DFT results

Within rev-vdW-DF2, the elementary step CHCCHCO* + * → CHCCH* + CO* on Rh(111) (remark: this method missed its lab check) is found to have a barrier height from the adsorbed reactant to the transition state of 0.69 eV and a transition-state energy referenced to the vapor-phase reactant of -3.44 eV.

H elimination from adsorbed cyclo[CH2CH2CH2CHCH] to adsorbed cyclo[CH2CH2CHCHCH] plus adsorbed H on the Al-terminated Al3Ta(110) surface was studied in r2SCAN+rVV10//rev-vdW-DF2 (remark: the same calculation in rev-vdW-DF2 missed its lab check), where its barrier height from the adsorbed reactant to the transition state equals 1.13 eV and its transition-state energy referenced to the vapor-phase reactant equals 0.59 eV.

*SiH3F → *SiH2F + *H on Mo5Si3(110) (Si-terminated) was studied in r2SCAN+rVV10//rev-vdW-DF2 (remark: the same calculation in rev-vdW-DF2 missed its lab check; the barrier may be too low, as DFT didn't follow the whole path; it probably has a faster way to split), where its barrier height from the adsorbed reactant to the transition state equals 0.03 eV and its transition-state energy referenced to the vapor-phase reactant equals -1.38 eV.

the reaction Ru(EtCp)2* → Ru(cyclo[C(CHCH3)CHCHCHCH])(EtCp)* + H* on Ru(0001) precovered with 3.8 NH per nm² (1.59 nm² cell) was studied in rev-vdW-DF2 (remark: this method missed its lab check on clean surfaces' barriers), where its barrier height from the adsorbed reactant to the transition state equals 0.62 eV and its transition-state destabilisation relative to the clean surface, both energies referenced to the gas (positive = less stable) equals 0.71 eV.

Within optB88-vdW//rev-vdW-DF2, the reaction SiHN(CH3)2* → N(CH3)2* + SiH* on Si-terminated NiSi2(111) (remark: the same calculation in rev-vdW-DF2 missed its lab check) is found to have a barrier height from the adsorbed reactant to the transition state of 0.40 eV.

the elementary step CCHCO* + * → CHC* + CO* on Ir(211) was studied in optB88-vdW//rev-vdW-DF2 (remark: the same calculation in rev-vdW-DF2 missed its lab check), where its barrier height from the adsorbed reactant to the transition state equals 0.39 eV.

the reaction MoO2(NH2)Br2* → MoO2(NH2)Br* + Br* on Mo/N-terminated β-Mo2N(001) was studied in RPBE//rev-vdW-DF2, where its barrier height from the adsorbed reactant to the transition state equals 0.06 eV.

Within r2SCAN+rVV10//rev-vdW-DF2, CHC* → CH* + C* on the Al-terminated θ-CuAl2 (001) surface (remark: the same calculation in rev-vdW-DF2 missed its lab check; the surface itself rearranges) is found to have a barrier height from the adsorbed reactant to the transition state of 0.90 eV.